First-principles data

compound  space group  case  method  remark  result
initially bare (010) surface of α-MoO₃ after O → 2 F exchange at 7.0 O sites per nm²  -  reaction O(surface) + F2(g) → 2 F(surface) + 1/2 O2(g), cell area 1.29 nm²  rev-vdW-DF2//r²SCAN+rVV10  not checked against measurements; a rebuilt layer, which a real surface needn't reach; the slab may be too thin  mean differential reaction energy over the range from zero to this coverage -3.38 eV
gaseous WO2(NEtMe)2  -  name: bis(ethylmethylamido)dioxotungsten  B2GP-PLYP-D3(BJ)//ωB97X-D3(BJ)  not checked against measurements; spin-contaminated  vertical IP 8.24 eV
4H-SiC  No. 186  Al(Si)–V(C), 4H polytype, charge 0, spin 1/2, on the hexagonal site of C and the quasi-cubic site of Si, about Cs symmetry, nucleus: C with 4 Si at 1.87 to 1.89 Å, 1.87 Å from the atom with the most spin  DD-PBE0 on HSE06 geometries  -  isotropic HFCC for ¹³C 17.4 MHz; axial component b of the carbon-13 hyperfine tensor (A∥ = a + 2b) 4.85 MHz; Voronoi atomic spin population ρ 0.051 electrons
F⁻ attack on a SiF₃-OSi(OSiH₃)₃ cluster representing SiO₂ with Si–O bond rupture in aqueous medium  -  3 additional explicit water molecules, 1 M etchant, associative mechanism  LC-ωPBE-D3(BJ)/SMD//B3LYP-D4  this method missed its lab check  overall free-energy barrier ΔG‡ (25 °C, largest climb from the reactants or any earlier minimum) 41.6 kJ/mol; log10 of the Eyring rate constant per bond (s⁻¹) at 25 °C and 1 M etchant 5.5
beta-Si3N4  P63/m  P on N's site, on the N site with 3 Si neighbours at a mean 1.74 Å, net spin 1 μB at charge -1 and 0 μB at charge -2, in a metastable form at charge -2  r²SCAN + one-dimensional multiphonon theory with HSE06 coupling  one charge is never the lowest (negative U); from an extrapolated curve; other routes probably dominate; such values missed their lab check badly, and real capture can be far faster  direct MPE hole capture cross section at 300 K (initial charge -2) 8.7e-23 cm²
bare W(110) surface  -  reaction [C4H10O3P]H* + HfCp(NMe2)3 → [C4H10O3P]Hf(C5H5)(NMe2)2* + HNMe2 (HfCp(NMe2)3 = (cyclopentadienyl)tris(dimethylamido)hafnium) at a full inhibitor layer of butylphosphonic acid (bound by BuPO3H2 → PC4H10O3* + ½ H2; 5.4 per nm²), less one molecule per cell,, cell footprint 1.48 nm², gas pressure set to 10 Pa  transition-state theory on rev-vdW-DF2//r²SCAN+rVV10  not checked against measurements; a higher saddle may lie on the way; a product has no bond to the surface, and might desorb; an unconfirmed saddle; the reference layer relaxed to a lower form; the separated products may be too high; with estimated vibrations  log10(net TOF / s⁻¹) at 150 °C, without competing reactions -18.6; log10(net TOF / s⁻¹) at 250 °C, without competing reactions -16.4; log10(net TOF / s⁻¹) at 350 °C, without competing reactions -14.9
bare (100) face of MgO  -  surface O atom (bonded to 5 Mg, and to Si of the adsorbate; 0.2 Å above the adsorbate-free surface's top heavy atom) beside intact adsorbed SiF4, surface coverage 0.71 nm⁻²  r²SCAN on r²SCAN+rVV10 geometries  -  Bader effective charge of oxygen in the ground state -1.67 e; Bader charge on O in the core-hole state, including the charge of the hole -0.95 e
atomic O adsorbed on N/Ti-terminated TiN(100)  -  -  rev-vdW-DF2  -  net Bader charge of the adsorbate -0.92 e; work function change upon adsorption at one adsorbate per 1.07 nm² 0.91 eV; highest harmonic vibrational frequency of the adsorbate 823 cm⁻¹
amorphous indium gallium zinc oxide with an atomic ratio of In:Ga:Zn = 2:1:3  -  O atom (bonded to 2 Ga and 1 Zn; to 1 In, 2 Ga and 1 Zn without the defect; 2.49 Å from the defect) at an O vacancy (charge +2; the missing O was bonded to 2 In and 2 Zn; nearest metals Zn at 2.5 Å, Zn at 2.5 Å, In at 2.5 Å, In at 3.0 Å and Zn at 3.1 Å)  DFT-r2SCAN  not checked against measurements; a learned potential made the glass; without the cell's charged background, about 0.2 eV higher per unit of positive charge; with the core hole its sign may differ  O 1s XPS binding energy shift (initial-state approximation) referenced to the mean of all O sites in the defect-free film 0.33 eV; defect-induced initial-state shift in the O 1s binding energy of the same atom 0.05 eV
a-InGaZnO₄ cooled at a rate of 270 × 10¹² K/s  -  In atom (bonded to 6 O at 2.08 to 2.49 Å), quenched, defect-free, sample ID 4  r²SCAN with semicore states  such values missed their lab check, which had only other elements; a learned potential made the glass  quadrupole coupling constant C_Q of ¹¹⁵In -209 MHz
HfCp(NMe2)3 adsorbed on amorphous SiO2 with 4.1 F per nm²  -  coverage 0.69 per nm², intact  HSE06-D3//r²SCAN+rVV10  not checked against measurements; one small patch, and a learned potential made the glass; the surface is metastable, as it has a lower form  energy of adsorption, negative when adsorption is favorable -1.12 eV
vapor-phase reaction between Ni(dmap)2 and a free H atom that yields Ni(CH₃N(CH₂)CH₂CH(CH₃)O)(dmap) and H₂  -  dmap: 1-dimethylamino-2-propoxide  r²SCAN-D4//ωB97X-D3(BJ)  the same calculation in ωB97M-V missed its lab check on activation energies; spin-contaminated  enthalpic barrier at 298 K from infinitely separated reactants along the doublet reaction path -7.9 kJ/mol